In₂TeSe₄ (I4/m) was studied in r2SCAN's bands fitted to HSE06's (with spin-orbit coupling), where its Eg used (HSE06+SOC) equals 2.04 eV. Within r2SCAN's bands fitted to HSE06's (with spin-orbit coupling), As₂OS₂ (P1̄) is found to have an Eg used (HSE06+SOC) of 2.12 eV. Within r2SCAN's bands fitted to HSE06's (with spin-orbit coupling), In2SiTe (I-42d) (temperature: 600, bands: hse06, carriers: electrons, doping: 19) is found to have an Eg used (HSE06+SOC) of 0.98 eV. In₄Ba₃O₉ (R32) was studied in r2SCAN's bands fitted to HSE06's (with spin-orbit coupling), where its Eg used (HSE06+SOC) equals 3.14 eV. Within r2SCAN's bands fitted to HSE06's (with spin-orbit coupling), ZrGeO₃ (R3̄) is found to have an Eg used (HSE06+SOC) of 2.89 eV. Within r2SCAN's bands fitted to HSE06's (with spin-orbit coupling), BiAl₂P (I4̄2d) is found to have an Eg used (HSE06+SOC) of 1.12 eV. Within r2SCAN's bands fitted to HSE06's (with spin-orbit coupling), CaV2O6 (Pbcn) is found to have an Eg used (HSE06+SOC) of 3.83 eV. In4Se3S (P63mc) was studied in r2SCAN's bands fitted to HSE06's (with spin-orbit coupling), where its Eg used (HSE06+SOC) equals 1.33 eV. Within r2SCAN's bands fitted to HSE06's (with spin-orbit coupling), MoMgN₂ (P6₃/mmc) is found to have an Eg used (HSE06+SOC) of 1.24 eV. Be₃ZnTe₄ (P4̄3m) was studied in r2SCAN's bands fitted to HSE06's (with spin-orbit coupling), where its Eg used (HSE06+SOC) equals 2.38 eV. AgBaP (P6₃/mmc) was studied in r2SCAN's bands fitted to HSE06's (with spin-orbit coupling), where its Eg used (HSE06+SOC) equals 0.74 eV. tellurium-I was studied in r2SCAN's bands fitted to HSE06's (with spin-orbit coupling), where its Eg used (HSE06+SOC) equals 0.37 eV.